DFT results

When one impact of a neutral 50 eV Ar atom on bare (100) face of Si0.5Ge0.5 reconstructed into a p(2×2) pattern of tilted dimers (incident along the normal, on a line that passes 0.80 Å from Ge at the top and 1.81 Å from Ge 1.5 Å below the top, slab at 0 K, depths below the host's highest atom, negative above it) is calculated with r2SCAN molecular dynamics (remark: one trajectory, not a mean), the potential energy change ΔV at 316.9 fs along the trajectory is 26.96 eV and the potential energy change ΔV at 652.9 fs along the trajectory is 21.77 eV. When interstitial hydrogen in amorphous tin zinc oxide (Sn:Zn = 1:2) (154-atom sample no. 5, Fermi level at the conduction band minimum, against ½H2) is calculated with DD-PBE0 (remark: a learned potential made the glass; not checked against measurements; includes a lasting rearrangement of the glass), the formation energy E_f at the most favorable site for OH with two neighboring trapped electrons at charge -1 is -1.26 eV. We ran RPBE//rev-vdW-DF2 on the bond-breaking step that turns adsorbed CH3NH2 into adsorbed CH2NH2 plus hydrogen adatom on Al/Ru-terminated RuAl(110) and found that its reaction barrier measured from the adsorbed reactant is 0.89 eV and its apparent activation energy relative to the gas-phase reactant is 0.27 eV. When intact adsorbed RuO4 on bare Al(111) surface (coverage 0.91 per nm²) is calculated with r2SCAN on r2SCAN+rVV10 geometries (remark: at best metastable, as a reacted form is lower), the work function of the adsorbate-covered surface is 5.08 eV. When Tc on the Ge site in rutile germanium oxide (P42/mnm, no. 136) (net spin 1 μB at charge +2 and 2 μB at charge +1) is calculated with DD-r2SCAN (remark: such values missed their lab check), the vertical emission energy for radiative capture of an electron by the defect in charge state +2 is 3.30 eV, the vertical optical ionization energy, electron to the conduction band, initial charge state +1 is 4.97 eV and the vertical optical transition energy for hole ionization at q = +2 is 1.70 eV. We ran RPBE on P diffusion along the Σ9 (114)[1-10] symmetric tilt grain boundary in bcc Mo (remark: the same calculation in r2SCAN missed its lab check) and found that its energy barrier for P interstitial or interstitialcy migration along [1-10] is 1.28 eV and its energy barrier for P interstitial or interstitialcy migration along [22-1] is 3.00 eV. We ran r²SCAN on Ge_Ga point defect close to the interface of amorphous Al2O3 on amorphous InGa3Zn2O8 (0.6 Å into the amorphous InGa3Zn2O8 from interface 1, at a site bonded to 4 O, Fermi level at the VBM of amorphous InGa3Zn2O8, against Ge and α-Ga) (remark: one site in one model; not checked against measurements) and found that its formation energy of the defect with charge q = +1 is -0.94 eV. When a Ga atom (bonded to 4 O; 3.50 Å from the defect) at interstitial H (charge -1; as H on metal; nearest metals Ga at 1.6 Å, Ga at 2.1 Å, In at 3.1 Å, Ga at 3.3 Å and Ga at 3.4 Å) in amorphous indium gallium zinc oxide with an atomic ratio of In:Ga:Zn = 1:4:1 is calculated with r²SCAN (remark: such values missed their lab check; a learned potential made the glass; usually not the lowest form at this charge; includes a lasting rearrangement of the glass), the ⁷¹Ga quadrupole coupling constant (C_Q) is 19.3 MHz and the η (EFG) is 0.38. When a substrate-free ZrO2 film with a thickness of 5 cation layers, cut parallel to the (111) plane of the polar Pca21 crystal (polar axis c, at -1.5% biaxial strain, bare) is calculated with r2SCAN on r2SCAN+rVV10 geometries (remark: not checked against measurements; it may have no barrier to the lower form; only metastable), the difference in vacuum energy level, positively poled face minus negatively poled face is -1.96 eV. We ran RPBE//rev-vdW-DF2 on the reaction Ni(EtCp)* → Ni(cyclo[C(CHCH3)CHCHCHCH])* + H* on Al-terminated NiAl(100) and found that its reaction barrier measured from the adsorbed reactant is 1.22 eV. We ran HSE06 on r2SCAN+rVV10 geometries on layered hexagonal AlN co-doped with 16.7 cat% Be and 16.7 cat% Si, held flat (stress-free, one quasi-random Al32Be8Si8N48 cell) (remark: not checked against measurements) and found that its ΔE relative to wurtzite is 302.9 meV per formula unit. When S on the C site next to a Si vacancy in 4H-carborundum (4H polytype, charge 0, spin 1, on the hexagonal site of C and the hexagonal site of Si, about Cs symmetry, nucleus: Si with 4 C at 1.83 to 1.91 Å, 1.83 Å from the atom with the most spin, mean of 2 alike, the lower in isotropic coupling's size of 2 such) is calculated with PBEsol on HSE06 geometries, the spin-up minus spin-down electron count in the atom's Voronoi cell is 0.014 electrons. When In on the Zn site next to an O vacancy in wurtzite zinc(II) oxide (P63mc, no. 186) (net spin 1 μB at charge +2 and 0 μB at charge +1) is calculated with HSE06 (remark: one charge is never the lowest (negative U); the pair isn't bound at some charges), the (+1/+2) double donor level above the valence band is 0.52 eV and the (+1/+2) double donor level below the conduction band is 2.02 eV. We ran optB86b-vdW on r2SCAN geometries on Nb diffusing by the vacancy mechanism in cubic IrAl (Pm-3m, no. 221) (on Ir's site, paired with a vacancy of Ir) and found that its μ(Nb) at the transition state is 0 Bohr magnetons. When the reaction SiCl* → Cl* + Si* on Si-terminated tetragonal WSi2(112) precovered with 12.1 O per nm² (1.24 nm² cell) is calculated with harmonic transition-state theory on optB88-vdW//rev-vdW-DF2 (remark: the same calculation in rev-vdW-DF2 missed its lab check on clean surfaces' barriers; the surface itself rearranges; the layer rearranges into a higher form than its reference, and a lower one may exist; an adsorbed state may be short-lived; the barrier may be far too high, as the path may not begin at the reactant's lowest pose; the saddle has no imaginary mode on a rigid slab; may include a further rebuilding of the surface), the log10 kf(200 °C) in s⁻¹ is 8.8, the log10 kf(300 °C) in s⁻¹ is 9.4 and the log10 kf(400 °C) in s⁻¹ is 9.9. We ran HSE06 ΔSCF on r2SCAN+rVV10 geometries on a C atom (bonded to 3 H and Si; one of 3 alike) of intact adsorbed SiMe3(NMe2) on amorphous Ta2O5 with 4.7 OH per nm² (coverage 0.79 per nm²) (remark: not checked against measurements; one small patch, and a learned potential made the glass; the surface is metastable, as it has a lower form; at best metastable, as a reacted form is lower) and found that its C 1s core-level shift relative to C bonded to 3 H and one Si in gas-phase SiMe3(NMe2) is -0.92 eV. We ran r2SCAN ΔSCF on r2SCAN+rVV10 geometries on a surface N atom (bonded to 2 H, and to C of the adsorbate; accepting an H bond from N, donating an H bond to N; 1.8 Å above the adsorbate-free surface's top heavy atom) beside reacted CO2 (turned into CH2NO2 (with NH2 from the slab, on Al)) on AlN(0001), with NH2 on three in four of the top Al atoms and NH3 on the rest (coverage 1.00 per nm²) (remark: its lab check passed, but had no case like this; the slab has an unscreened polarization field; the slab's own field lowers the top's lines by roughly 0.55 eV against the substrate's; other products may be lower) and found that its N 1s binding energy (referenced to the vacuum level of the adsorbate-free surface, calibrated to one measured line) is 403.63 eV, its XPS chemical shift of N 1s from the substrate component is 2.93 eV and its initial-state part of BE(N 1s) − BE(substrate N 1s) is 1.61 eV. When a bilayer of MoSiGeN4 (N-Ge-N-Mo-N-Si-N from the bottom) on MoSi2N4 sliding from AbBcBbA BaAcAaB to AbBcBbA CbBaBbC stacking (sites lettered from the bottom, anions in capitals, strained to a common lattice) is calculated with r2SCAN+rVV10 (remark: not checked against measurements), the interlayer binding energy (in AbBcBbA BaAcAaB stacking) is 29.21 meV/Å², the sliding barrier (out of AbBcBbA BaAcAaB stacking) is 39.91 meV per unit cell, the sliding barrier per area (out of AbBcBbA BaAcAaB stacking) is 5.422 meV/Å², the sliding barrier (out of AbBcBbA CbBaBbC stacking) is 1.26 meV per unit cell and the peak interlayer shear stress (out of AbBcBbA BaAcAaB stacking) is 1163 MPa. We ran r²SCAN on an O atom (bonded to 4 Zn; 3.72 Å from the defect) at an O vacancy (charge 0; the missing O was bonded to 1 Ga and 2 Zn; nearest metals Ga at 1.5 Å, Zn at 1.5 Å, Zn at 2.2 Å, Zn at 3.2 Å and Zn at 3.6 Å) in amorphous gallium zinc oxide with an atomic Ga:Zn ratio of 1:5 (remark: such values missed their lab check; a learned potential made the glass) and found that its ¹⁷O quadrupolar coupling constant C_Q is 1.63 MHz and its η (EFG) is 0.55. We ran optB86b-vdW on r2SCAN geometries on Re diffusing by the vacancy mechanism in cubic scandium trialuminide (Pm-3m, no. 221) (on Al's site, paired with a vacancy of Al) (remark: the same calculation in r2SCAN missed its lab check) and found that its diffusion activation energy at constant vacancy concentration is 2.25 eV. When the reaction CH3CH2OH* → CH3CHOH* + H* on Ru(0001) precovered with 1.9 chd per nm² (1.59 nm² cell, chd: 1,3-cyclohexadiene) is calculated with harmonic transition-state theory on RPBE//rev-vdW-DF2, the log₁₀(k_−1/s⁻¹), reverse step, per site with θ = 1 for each reacting adsorbate, T = 300 °C is 6.1. We ran optB88-vdW//rev-vdW-DF2 on the reaction Hf(N(CH3)2)3(NH)* → Hf(N(CH3)2)2(NH)* + N(CH3)2* on Hf/N-terminated HfN(100) (remark: this method puts whole depositions too far uphill) and found that its surface reaction energy ΔE, each adsorbate in its own cell is 0.47 eV. We ran PBEsol on r2SCAN geometries on Pt diffusing by the vacancy mechanism in hexagonal niobium mononitride (P-6m2, no. 187) (on Nb's site, paired with a vacancy of Nb) (remark: the same calculation in r2SCAN missed its lab check) and found that its diffusion activation energy at constant vacancy concentration is 2.28 eV. We ran PBEsol ΔSCF on r2SCAN+rVV10 geometries on a surface Ti atom (bonded to 5 O, and to O of the adsorbate; 0.7 Å below the adsorbate-free surface's top heavy atom) beside intact adsorbed acetic acid on clean anatase TiO2(101) surface (coverage 0.86 per nm²) (remark: its calibration, in a metal, may not carry over; less sure for a transition metal in a compound) and found that its Ti 2p3/2 binding energy (referenced to the vacuum level of the adsorbate-free surface, calibrated to one measured line) is 463.12 eV.